Q: What does r2SCAN meta-GGA give for VW2Si3Ge3 in Cm?
A: The DOS within ~0.4 eV of E_F is 0.283 states/eV per atom and the mixing energy relative to VW2Si6 and VW2Ge6 in the C2/m structure is 30.51 meV atom⁻¹.

Task: estimate the PET-OMAD-S (machine-learned potential) result for the (110) facet of ZrPtSi in F-43m (4.3 Å film).
Answer: surface energy 1.99 J m⁻²

Q: What does DFT (PBEsol) give for the (001) facet of AgCuSn in I4/mmm (19.2 Å film)?
A: The DOS within ~0.2 eV of E_F is 0.322 states/eV per atom.

When Pd (fcc, Fm-3m) is measured, the mean surface energy is 2.1 J/m².
Task: estimate the r2SCAN meta-GGA result for the (10-10) facet of hexagonal close-packed Pd (7.1 Å film).
Answer: surface energy 1.52 J m⁻²

Q: What does DFT (PBE) give for In replacing Mo in a sheet of ordered W0.5Mo0.5Te2 (1 in 6)?
A: The a-axis lattice constant is 3.531 Å, the unit-cell edge length b is 6.441 Å, the vertical height h between the lowest and highest atoms is 4.208 Å, the doped-site bond distance d_avg, averaged over the 8 nearest neighbours is 3.072 Å and the relative change in area per atom is 2.815 %.

Q: What does SevenNet-l3i5+D3(BJ) (machine-learned potential) give for a sheet of Mo2SSe3 in P21/m (2 layers)?
A: The cleavage energy E_cl is 0.48 J m⁻².

Q: What does DFT (PBEsol) give for P replacing Se (next to 3 Sb) in a sheet of BiSbSe3 (1 in 21) (remark: doubtful: the moment doesn't fit the electron count, so bands are partly filled on this k-mesh)?
A: The total spin magnetic moment of the cell is 0.503 μ_B and the largest on-site spin moment is 0.034 μ_B.

Q: What does HSE06 hybrid DFT give for Au2P3 in C2/m (remark: doubtful: the gap is so narrow that the bands may be crossed or inverted)?
A: The computed energy gap is 0.10 eV.

Task: estimate the PBE+D3 result for ordered Al0.375In0.625P0.25As0.25Sb0.5 in Cm.
Answer: mixing energy relative to In4PAsSb2 and Al4PAsSb2 in the Pm structure 24.59 meV atom⁻¹

Task: estimate the PBE+rVV10L result for a sheet of Bi2Te3 in R-3m (1 layer).
Answer: cleavage energy E_cl 0.30 J m⁻²

Task: estimate the DFT (PBEsol) result for the (100) facet of ordered Sn0.5Ge0.5 in Pmna (6.4 Å film, hydrogen-capped).
Answer: surface formation energy with respect to the bulk and H2 molecules 0.364 J m⁻²

Q: What does DFT (PBE) give for the (001) facet of ScAg2 in I4/mmm (13.5 Å film)?
A: The DOS within ~0.2 eV of E_F is 0.792 states/eV per atom.